Substitutional lithium on the zirconium site in baddeleyite (ZrO₂) (net spin 0 μB at charge -1 and 1 μB at charge -2) was studied in r2SCAN (remark: one charge is never the lowest (negative U); one vibration describes it poorly; from an extrapolated curve; such barriers missed their lab check, and real ones can be far lower), where its ΔE_b for electron capture, q = -1 (classical, from potential energy curves along the configuration coordinate) equals 0.06 eV and its Marcus barrier for conduction-band electron capture by the -1 charge state equals 0.01 eV.
Within RPBE ΔSCF on r2SCAN+rVV10 geometries, a surface Ru atom (bonded to 9 Ru, and to 2 C and Ru of the adsorbate; 0.2 Å above the adsorbate-free surface's top heavy atom) beside reacted tricarbonyl(2,3-dimethylbutadiene)ruthenium (split into C8H10O2Ru (on Ru) and CO (on Ru)) on clean Ru(0001) surface (coverage 0.99 per nm²) (remark: its lab check passed, but had no case like this; other products may be lower) is found to have a Ru 3d5/2 core-level binding energy relative to E_F (calibrated against one experimental peak) of 279.83 eV and a Ru 3d5/2 chemical shift referenced to the substrate's own Ru 3d5/2 line of -0.17 eV.
Within harmonic transition-state theory on optB88-vdW//rev-vdW-DF2, AlH(CH₃)₂Br(a) → AlH(CH₃)₂(a) + Br(a) on the Al-terminated (110) face of Al₃Ta (remark: the same calculation in rev-vdW-DF2 missed its lab check on barriers; the barrier may be too low, as DFT didn't follow the whole path) is found to have a log10(k_f/s⁻¹) at 200 °C of 4.5, a log10(k_f/s⁻¹) at 300 °C of 5.7, a log10(k_f/s⁻¹) at 400 °C of 6.6 and a log10 of the reverse rate constant in s⁻¹ at 300 °C, per site at unit coverages of 5.4.
Within r2SCAN, P-site-doped InP (F-43m) with 6.1×10²⁰ S atoms per cm³ (3.12% of that sublattice) (periodic array of neutral dopants, at the undoped r2SCAN+rVV10 lattice, site symmetry -43m) (remark: not checked against measurements) is found to have an average first-shell distance around sulfur of 2.627 Å, a displacement Δr of S relative to the host lattice site of 0.00 Å and an average nearest-neighbor distance of the replaced atom in the undoped crystal of 2.549 Å.
wurtzite AlN co-doped with Ca (8.33% of cation sites) and Hf (8.33% of cation sites) ((0001) film at +3% biaxial strain, one quasi-random Al40Ca4Hf4N48 cell, single domain) was studied in r2SCAN+rVV10 (remark: not checked against measurements), where its elastic stiffness constant C11 equals 293 GPa, its elastic stiffness constant C12 equals 109 GPa, its elastic stiffness constant C13 equals 112 GPa, its elastic stiffness constant C33 equals 218 GPa and its elastic stiffness constant C44 equals 115 GPa.
Within LC-ωPBE-D3(BJ)/SMD//B3LYP-D4, the aqueous cleavage of the Si-O bond of Si(C2H5)(OH)2-OSiH3 (a cluster model of a low-k film or a silane's monolayer) by water (helped by H3PO4) (3 further explicit waters, etchant at 1 mol/L, associative path) (remark: this method missed its lab check) is found to have a Gibbs free energy barrier at 25 °C (largest rise from the reactants or any preceding minimum) of 96.7 kJ/mol and a per-bond log10 TST rate (rate in s⁻¹) for 1 M etchant at T = 25 °C of -4.2.
A C atom (in CH3; bonded to 3 H, and to Zn of the surface) of reacted GaMe3 (split into C2H6Ga (on O) and CH3 (on Zn)) on hydroxylated wurtzite ZnO(0001) (5.6 bridging OH/nm²) (coverage 0.92 per nm²) was studied in HSE06 ΔSCF on r2SCAN+rVV10 geometries (remark: its lab check passed, but had no case like this; the slab has an unscreened polarization field; the slab's own field lowers the top's lines by roughly 0.2 eV against the substrate's; other products may be lower), where its C 1s binding energy (referenced to the vacuum level of the adsorbate-free surface, calibrated to one measured line) equals 286.49 eV.
An In atom (bonded to 5 O; 3.91 Å from the defect) at an O vacancy holding one H (charge +1; as H on metal; the missing O was bonded to 4 In; nearest metals In at 2.1 Å, In at 2.3 Å, In at 2.3 Å, In at 2.5 Å and Ga at 3.5 Å) in a-InGaZnO (In:Ga:Zn = 3:1:2) was studied in r2SCAN (remark: such values missed their lab check, which had only other elements; a learned potential made the glass), where its C_Q (e²qQ/h) of ¹¹⁵In equals -178 MHz and its η (EFG) equals 0.69.
a two-atom system of uncharged N and Cd in free space (lowest electronic state found) was studied in scalar-relativistic r2SCAN, where its E_HOMO at R = 1.6 Å equals -5.22 eV, its E_HOMO at R = 1.8 Å equals -4.94 eV, its E_HOMO at R = 2 Å equals -5.17 eV and its E_HOMO at R = 2.2 Å equals -5.37 eV.
Within ωB97M-V//ωB97X-D3(BJ), gaseous YCl3(NH3) (name: amminetrichloroyttrium) (remark: not checked against measurements) is found to have a vertical ionization energy of 11.01 eV, an adiabatic ionisation potential (AIP) of 10.04 eV, an E(neutral) − E(anion) with both at the neutral equilibrium geometry of 0.23 eV, an electron affinity E(optimized neutral) − E(optimized anion) of 0.50 eV and an anion vertical electron detachment energy (VEDE) of 1.14 eV.
a two-atom system of uncharged B and In in free space (lowest electronic state found, the interaction energy over the bare nuclei's repulsion) was studied in scalar-relativistic r2SCAN (remark: not checked against measurements), where its screening function φ(0.4 Å) equals 0.110, its screening function φ(0.45 Å) equals 0.0915, its screening function φ(0.5 Å) equals 0.0769, its screening function φ(0.6 Å) equals 0.0533, its screening function φ(0.7 Å) equals 0.0363 and its screening function φ(0.8 Å) equals 0.0250.
An O atom (bonded to 1 In and 3 Zn; 3.61 Å from the defect) at interstitial H (charge -1; as a hydroxyl; nearest metals Zn at 2.5 Å, Zn at 2.6 Å, Zn at 2.7 Å, In at 2.8 Å and Zn at 3.0 Å) in amorphous In-Zn oxide (In:Zn = 1:1) was studied in HSE06 on r2SCAN geometries (remark: such values missed their lab check; a learned potential made the glass; it may ionize in a larger cell; metals trap two of the electrons, and in HSE06 such forms are almost never as stable as charge +1; includes a lasting rearrangement of the glass; the sign means little, as η is near 1), where its NQCC C_Q for ¹⁷O equals -2.20 MHz.
Cu (Fm-3m) (under a constant hydrostatic pressure of 4 GPa, in shear on (111) along [11-2], other stresses relaxed, stress and strain counted from the hydrostatic state) was studied in r2SCAN, where its ΔV/V_0 at shear strain γ = 15.8% equals 0.3 % and its ΔV/V_0 at shear strain γ = 17.5% equals 0.3 %.
Within ωB97X-D3(BJ), gaseous PbH3 (name: lead trihydride) is found to have a Pb(center)–H(ligand) distance of 1.768 Å and a H–Pb–H angle of 109 degrees.
one Cu adatom at the triangular-microfaceted B step of the Ir(111) surface was studied in r2SCAN+rVV10 (remark: this method missed its lab check on metal adatoms; the program warned about an electronic state), where its step-foot adsorption energy, E_ads = E(slab+atom) − E(slab) − E(atom) equals -4.359 eV.
Within rev-vdW-DF2, the surface reaction SiCH₃(ads) + H(ads) → CH₄(ads) + Si(ads) on Ni-terminated δ-Ni₂Si(100) (lattice parameters b < a < c) (remark: not checked against measurements; the surface itself rearranges) is found to have a reaction energy for separately adsorbed reactants and products of 0.12 eV.
The tantalum interstitial in 4H-SiC (4H polytype, charge 0, spin 1/2, about C3v symmetry, nucleus: C with 4 Si at 1.86 to 1.88 Å, 3.72 Å from the atom with the most spin, mean of 3 alike) was studied in r2SCAN on HSE06 geometries (remark: in a test radical the isotropic part was over 25% off the all-electron value), where its A_iso(¹³C) equals 10.4 MHz and its axial component b of the carbon-13 hyperfine tensor (A∥ = a + 2b) equals 0.57 MHz.
one HCl molecule interacting with a free-standing graphene sheet with a ring hexavacancy whose 6 edge atoms are each bonded to one H atom (at the transition state for passing through) was studied in r2SCAN+rVV10, where its frozen-sheet ν̃_harm of the highest guest mode equals 2590 1/cm, its 2nd highest harmonic normal-mode frequency of the guest with all host atoms fixed equals 547 1/cm, its 3rd highest harmonic normal-mode frequency of the guest with all host atoms frozen equals 434 1/cm, its harmonic frequency of the guest's 4th highest mode (frozen sheet) equals 285 1/cm, its harmonic frequency of the guest's 5th highest mode (frozen sheet) equals 246 1/cm and its imaginary frequency ν_i of the reaction-coordinate mode (fixed membrane) equals 137 1/cm.
Within harmonic transition-state theory on r2SCAN+rVV10//rev-vdW-DF2, cyclo[CH₂CH₂CH₂CH₂CH₂]* → cyclo[CH₂CH₂CH₂CH₂CH]* + H* on Mo(321) (remark: the same calculation in rev-vdW-DF2 missed its lab check on barriers) is found to have a log10(k_f/s⁻¹) at 200 °C of 10.7, a log10(k_f/s⁻¹) at 300 °C of 11.0, a log10(k_f/s⁻¹) at 400 °C of 11.3, a log10 of the reverse rate constant in s⁻¹ at 300 °C, per site at unit coverages of 0.1 and a log10 γ at 300 °C, γ = reaction probability per gas-surface collision of 0.0.
the gas-phase reaction Al(CH3CH(CH3)O)(CH3)2 + cyclo[OSiH2OSiH2] → Al(OSiH2OSiH2OCH(CH3)2)(CH3)2 (second reactant: a molecular model of a siloxane ring of two Si; surface modeled: silica) was studied in ωB97X-D3(BJ) (remark: the new group bends back onto the metal, which a surface may not allow; the bond is only partly broken in the product), where its Hirshfeld charge on Al in the product equals 0.49 e and its Hirshfeld atomic charge of the silicon at the reaction centre in the product equals 0.49 e.
Within r2SCAN+rVV10, an inhibitor layer of 1,2,4-triazole (bound by triazole → C2H3N3*) on clean W(110) surface (1.48 nm² cell, 0.7 molecules per nm²) (remark: sensitive to the site) is found to have a fractional coverage based on van der Waals radii of 0.18, a widest opening diameter of 9.0 Å and a mean top-atom height of the adsorbed molecules above the surface of 2.9 Å.
wurtzite GaN with In on 8.33% of the cation sites (stress-free, one quasi-random Ga44In4N48 cell, uniform polarization reversal through the layered hexagonal structure) was studied in HSE06 on r2SCAN+rVV10 geometries (remark: not checked against measurements), where its ferroelectric switching energy barrier equals 474.3 meV per formula unit.
Within r2SCAN, an O atom (bonded to 2 In and 1 Ga; 2.96 Å from the defect) at an O vacancy holding one H (charge -1; as H on metal; the missing O was bonded to 4 In; nearest metals In at 2.0 Å, In at 2.1 Å, In at 2.2 Å, In at 2.8 Å and Ga at 3.3 Å) in amorphous In-Ga oxide (In:Ga = 1:2) (remark: not checked against measurements; a learned potential made the glass; metals trap two of the electrons, and in HSE06 such forms are almost never as stable as charge +1; without the cell's charged background, about 0.2 eV higher per unit of positive charge; with the core hole its sign may differ) is found to have an initial-state oxygen 1s core-electron binding energy minus its mean value in the film without defects of -0.38 eV and an initial-state ΔBE(O 1s) vs. the same atom without the defect of -0.39 eV.
Within r2SCAN ΔSCF, a Zn atom (with a share of the trapped electrons; neighbours O at 1.94, 1.98 and 2.00 Å; nearest metal Zn at 2.50 Å; 1.76 Å from the defect) at an O vacancy holding one H (charge -1; as H on metal; the missing O was bonded to 4 Zn; nearest metals Zn at 1.6 Å, Zn at 1.8 Å, Zn at 1.9 Å, Zn at 2.1 Å and Zn at 2.9 Å) in amorphous Ga-Zn oxide (Ga:Zn = 1:2) (remark: not checked against measurements; a learned potential made the glass; it may ionize in a larger cell; metals trap two of the electrons, and in HSE06 such forms are almost never as stable as charge +1; without the cell's charged background, about 0.2 eV higher per unit of positive charge) is found to have an E_B(Zn 2p) − ⟨E_B(Zn 2p, defect-free film)⟩ of -0.61 eV.